First-principles data

At the PBEsol level, La7YCo3 (space group P3) shows a mean density of states in a window of roughly ±0.4 eV centred on E_F of 1.183 states/eV per atom.
At the r2SCAN level, Zn incorporated on the Ga sublattice (Zn_Ga) in Ba5InGa2 (space group Fmmm) (1 in 8) shows a mean density of states in a window of roughly ±0.4 eV centred on E_F of 1.031 states/eV per atom.
At the vdW-DF-C09 level, Nb incorporated on the Ti sublattice (Nb_Ti) in AlB2-type titanium diboride (space group P6/mmm) (12.5% Nb) shows a mean density of states in a window of roughly ±0.4 eV centred on E_F of 0.176 states/eV per atom.
At the AM05 level, TiV2MoSi2 (space group Pm) shows a mean density of states in a window of roughly ±0.4 eV centred on E_F of 0.747 states/eV per atom.
At the PBEsol level, P substituting for N (site 1 of 2) in Ti8N3O (space group C2/m) (1 in 9) shows a mean density of states in a window of roughly ±0.4 eV centred on E_F of 0.729 states/eV per atom.
According to HSE03, Ba2LaPd4Sn3 (space group P-4m2) has a mean density of states in a window of roughly ±0.4 eV centred on E_F of 0.520 states/eV per atom.
At the PBEsol level, TiCo2NiSi2 (space group P21/m) shows a mean density of states in a window of roughly ±0.4 eV centred on E_F of 0.669 states/eV per atom, a G_H of 80.50 GPa, a Young's modulus (Voigt–Reuss–Hill average) of 213.6 GPa, a ν_VRH of 0.327, a polycrystalline longitudinal sound velocity of 6.836 km s⁻¹ and a S-wave velocity of the polycrystalline material of 3.469 km s⁻¹.
According to GAM, Au2Al (space group Cmc21) has a mean density of states in a window of roughly ±0.4 eV centred on E_F of 0.185 states/eV per atom.
At the r2SCAN+rVV10 level, Ag substituting for Ni in VNi (space group P4/nmm) (1 in 16) shows a mean density of states in a window of roughly ±0.4 eV centred on E_F of 0.898 states/eV per atom.
At the WC level, Sc3As2S (space group C2/m) shows a mean density of states in a window of roughly ±0.4 eV centred on E_F of 0.331 states/eV per atom.
At the PBEsol level, Nb4N3 (space group Fmmm) shows a mean density of states in a window of roughly ±0.4 eV centred on E_F of 0.399 states/eV per atom.
According to PBEsol, a neutral O interstitial in BaMg3La2 (space group P4/mmm) (24-atom cell) has a mean density of states in a window of roughly ±0.4 eV centred on E_F of 0.971 states/eV per atom.